Calculated properties

## δ-HfN, neutral N interstitial (N_i), 32-atom cell, Hf-rich
WC results
remark: doubtful: it includes the strain energy of another functional's geometry
E_f: 6.44 eV

## Zn6S2Se3Te (Pm, #6), neutral vacancy on the Zn sublattice (V_Zn) (site 1 of 6), 24-atom cell, from the pure elements
LDA results
remark: doubtful: it includes the strain energy of another functional's geometry
E_f: 2.78 eV

## WMoS2Se2 (P3m1, #156), neutral vacancy on the Mo sublattice (V_Mo) (next to 6 Se), 36-atom cell, from the pure elements
PBE+D3(BJ) results
E_f: 5.30 eV

## Sr2BN2Br (R-3m), neutral N vacancy, 24-atom cell, from the pure elements
MACE-MPA-0 (machine-learned potential) results
E_f: 3.32 eV